DFT results

Formula & Symmetry & Functional & Calculated band-gap energy [eV] \\
\hline
Ir4Pt & I4/m & HSE06 & 0.00 \\